Relaxed structures from a DFT study of C on N's site next to a vacancy of N in BN (F-43m)

They can include metastable forms, forms that only their symmetry keeps from distorting, and reference structures, such as a clean host or a free molecule. Many lattices were held, and may come from another functional. Learned potentials proposed many of the starting structures, and made any amorphous part.

A supercell with the defect (108 B, 1 C and 106 N atoms, charge +1, net moment 1 μB), relaxed in HSE06:
215
Lattice="0 10.8294 0 -10.8294 0 0 0 0 10.8294" pbc="T T T"
B -0.001 0.001 0.014
B -9.024 1.805 0.002
B -5.415 1.806 0
B -7.217 3.605 0.002
B -3.606 3.606 0.002
B -5.395 5.395 0.014
B -1.805 5.415 0
B -3.604 7.218 0.002
B -1.805 9.024 0.002
B -7.098 7.098 0.122
B -9.175 9.175 0.165
N -9.927 0.916 0.919
N -6.319 0.898 0.9
N -2.71 0.902 0.902
N -8.12 2.711 0.904
N -4.512 2.706 0.902
N -0.902 2.71 0.902
N -9.922 4.519 0.898
N -6.314 4.511 0.905
N -2.706 4.512 0.902
N -8.12 6.328 0.894
N -4.511 6.314 0.905
N -0.898 6.32 0.9
N -9.921 8.116 0.919
N -6.327 8.121 0.894
N -2.71 8.12 0.904
N -8.115 9.922 0.919
N -4.519 9.922 0.897
N -0.916 9.927 0.919
B -9.037 0.025 1.829
B -5.416 -0.001 1.804
B -1.811 0 1.81
B -7.219 1.807 1.806
B -3.608 1.803 1.804
B 0 1.811 1.81
B -9.023 3.61 1.805
B -5.409 3.603 1.81
B -1.803 3.608 1.804
B -7.206 5.397 1.824
B -3.603 5.409 1.81
B 0.001 5.416 1.804
B -9.025 7.225 1.821
B -5.396 7.206 1.824
B -1.806 7.219 1.806
B -7.225 9.025 1.821
B -3.61 9.024 1.805
B -0.025 9.037 1.829
N -8.12 0.907 2.714
N -4.513 0.901 2.705
N -0.904 0.905 2.71
N -9.926 2.714 2.71
N -6.316 2.707 2.707
N -2.707 2.707 2.706
N -8.12 4.514 2.707
N -4.511 4.511 2.708
N -0.901 4.514 2.705
N -9.923 6.317 2.707
N -6.315 6.315 2.71
N -2.707 6.316 2.707
N -8.121 8.121 2.713
N -4.513 8.12 2.707
N -0.907 8.12 2.714
N -9.931 9.932 2.716
N -6.317 9.924 2.707
N -2.713 9.926 2.71
B -7.218 0.002 3.612
B -3.61 0.001 3.609
B -0.006 0.006 3.617
B -9.026 1.81 3.615
B -5.412 1.805 3.609
B -1.806 1.806 3.61
B -7.217 3.608 3.612
B -3.607 3.608 3.611
B -0.001 3.61 3.609
B -9.025 5.413 3.611
B -5.41 5.41 3.616
B -1.805 5.412 3.609
B -7.218 7.219 3.616
B -3.607 7.217 3.612
B -0.002 7.219 3.612
B -9.028 9.028 3.617
B -5.413 9.026 3.611
B -1.81 9.027 3.614
N -9.927 0.904 4.515
N -6.315 0.904 4.51
N -2.708 0.903 4.511
N -8.121 2.71 4.512
N -4.512 2.708 4.512
N -0.903 2.708 4.511
N -9.927 4.512 4.509
N -6.317 4.513 4.514
N -2.708 4.512 4.512
N -8.121 6.316 4.512
N -4.513 6.317 4.514
N -0.904 6.315 4.51
N -9.927 8.121 4.513
N -6.316 8.121 4.512
N -2.71 8.121 4.512
N -8.121 9.928 4.513
N -4.512 9.927 4.509
N -0.904 9.927 4.515
B -9.025 0.001 5.416
B -5.407 0.006 5.406
B -1.805 0.003 5.415
B -7.217 1.809 5.412
B -3.608 1.807 5.412
B -0.003 1.805 5.415
B -9.028 3.607 5.41
B -5.413 3.611 5.415
B -1.807 3.608 5.412
B -7.22 5.415 5.414
B -3.61 5.413 5.415
B -0.006 5.407 5.406
B -9.026 7.217 5.407
B -5.414 7.22 5.414
B -1.809 7.217 5.412
B -7.217 9.026 5.407
B -3.607 9.028 5.41
B -0.001 9.025 5.416
N -8.119 0.905 6.313
N -4.51 0.905 6.314
N -0.902 0.902 6.316
N -9.927 2.71 6.313
N -6.316 2.711 6.317
N -2.708 2.708 6.316
N -8.122 4.512 6.316
N -4.515 4.515 6.319
N -0.905 4.511 6.314
N -9.93 6.309 6.307
N -6.321 6.321 6.322
N -2.71 6.317 6.317
N -8.12 8.12 6.312
N -4.512 8.123 6.316
N -0.905 8.119 6.313
N -9.922 9.923 6.321
N -6.308 9.931 6.307
N -2.71 9.927 6.313
B -10.828 -0.001 7.226
B -7.203 0.018 7.194
B -3.602 0.007 7.214
B -9.028 1.807 7.218
B -5.409 1.812 7.215
B -1.804 1.804 7.218
B -7.22 3.609 7.22
B -3.61 3.61 7.218
B -0.006 3.602 7.214
B -9.041 5.392 7.196
B -5.416 5.416 7.221
B -1.812 5.41 7.215
B -7.225 7.226 7.207
B -3.608 7.221 7.22
B -0.018 7.204 7.194
B -9.018 9.018 7.21
B -5.392 9.041 7.196
B -1.807 9.029 7.218
N -9.92 0.911 8.111
N -6.312 0.908 8.117
N -2.707 0.904 8.121
N -8.121 2.71 8.121
N -4.512 2.711 8.121
N -0.903 2.707 8.121
N -9.93 4.509 8.119
N -6.321 4.519 8.126
N -2.711 4.513 8.122
N -8.123 6.325 8.128
N -4.518 6.321 8.126
N -0.907 6.312 8.117
N -9.922 8.102 8.108
N -6.324 8.124 8.128
N -2.71 8.121 8.121
N -8.102 9.922 8.108
N -4.509 9.93 8.119
N -0.91 9.92 8.111
B -9.162 7.088 8.881
B -7.088 9.163 8.881
B -9.019 0.009 9.031
B -5.396 0.022 9.008
B -10.827 1.797 9.023
B -7.217 1.812 9.027
B -3.606 1.808 9.021
B -9.027 3.602 9.023
B -5.414 3.61 9.025
B -1.808 3.606 9.021
B -7.225 5.405 9.029
B -3.61 5.414 9.025
B -0.021 5.396 9.009
B -5.405 7.226 9.029
B -1.812 7.217 9.027
B -3.601 9.027 9.023
B -0.009 9.019 9.031
B -1.797 10.827 9.023
N -8.108 0.917 9.926
N -4.513 0.902 9.926
N -0.905 0.906 9.928
N -9.926 2.707 9.927
N -6.313 2.712 9.927
N -2.709 2.709 9.926
N -8.122 4.513 9.927
N -4.513 4.513 9.928
N -0.902 4.513 9.926
N -9.915 6.331 9.924
N -6.326 6.326 9.929
N -2.712 6.313 9.927
N -4.513 8.122 9.927
N -0.916 8.108 9.926
C -9.899 9.899 9.908
N -6.331 9.915 9.924
N -2.707 9.926 9.927
B -7.234 0.01 10.827
B -1.803 1.803 10.827
B -10.828 3.607 10.828
B -9.02 5.408 10.823
B -0.01 7.235 10.827
B -5.408 9.02 10.823
B -3.606 10.828 10.828
